Crystal & Theory & Relative energy (starting structure = 0) [eV] \\
\hline
Si: silicon with 2 C added and 4 Si removed, in charge state −2, structure aeb0fd & PBEsol & -1.98 \\